{"formula": "amorphous Al₂O₃ with 7.2 OH/nm²", "case": "loss peak (mostly the O-H stretch of hydrogen-bonded OH bonded to two Al; the higher in wavenumber of 2 such) in the infrared difference spectrum (after less before, reacting groups only, field normal to the surface, 20 cm-1 line width) of the step O-H* + HfCl4 → O-HfCl3* + HCl, 1.1 nm² cell", "xc": "r²SCAN+rVV10", "remark": "not checked against measurements; one small patch, and a learned potential made the glass; other bonds also changed, which the equation doesn't show; the product may have lower forms", "infrared intensity lost (per cell, as that of one line of the same height) [km/mol]": 72}
{"formula": "β-Si₃N₄(0001) with NH₂ and NH coverages of 6.0 and 6.0 nm⁻²", "case": "loss peak (mostly the N-H stretch of hydrogen-bonded NH2 bonded to Hf and Si) in the infrared difference spectrum (after less before, reacting groups only, field normal to the surface, 20 cm-1 line width) of the step N-HfCl(NH2)2* + NH3 → N-Hf(NH2)3* + HCl (earlier: HfCl4 binds at N-H and loses Cl as HCl, then NH3 replaces the grafted group's Cl with NH2, releasing HCl (twice)), 1.5 nm² cell", "xc": "r²SCAN+rVV10", "remark": "not checked against measurements; the product may have lower forms", "infrared intensity lost (per cell, as that of one line of the same height) [km/mol]": 13}
{"formula": "Ge(100)-(2×1), with one SH and one H on each dimer, and every SH on the same side of the row", "case": "loss peak (mostly the Ge-H stretch of GeH bonded to three Ge; the higher in wavenumber of 2 such) in the infrared difference spectrum (after less before, reacting groups only, field normal to the surface, 20 cm-1 line width) of the step S-H* + HfCl4 → S-HfCl3* + HCl, 1.3 nm² cell", "xc": "r²SCAN+rVV10", "remark": "not checked against measurements; the product may have lower forms", "infrared intensity lost (per cell, as that of one line of the same height) [km/mol]": 34}
{"formula": "OH-terminated α-cristobalite SiO₂(101) with 4.9 single Si-OH groups per nm²", "case": "loss peak (mostly the O-H stretch of weakly hydrogen-bonded OH bonded to Si) in the infrared difference spectrum (after less before, reacting groups only, field normal to the surface, 20 cm-1 line width) of the step Ge-O-H* + HfCl4 → Ge-O-HfCl3* + HCl (earlier: GeCl4 binds at O-H and loses Cl as HCl, then H2O replaces the grafted group's Cl with OH, releasing HCl (three times)), 1.6 nm² cell", "xc": "r²SCAN+rVV10", "remark": "not checked against measurements; the product may have lower forms", "infrared intensity lost (per cell, as that of one line of the same height) [km/mol]": 19}